the second transition state in the aqueous oxidation of the Si-C bond of SiF3-CH2SiH3 (a cluster model of SiC or SiCO) by H2O2, 3 further explicit waters, etchant at 1 mol/L, multistep oxidation; at this point: Si-O forms, C-O forms, Si-C breaks, O-O breaks and H transfer by ωB97M-V/SMD//B3LYP-D4 (remark: probably too high, as this functional overestimates saddles with a long O-O bond) -> Wiberg index of the scissile Si–C bond to the leaving group 0.51, q_IAO(central Si) 1.98 e, IAO charge on the leaving C -1.01 e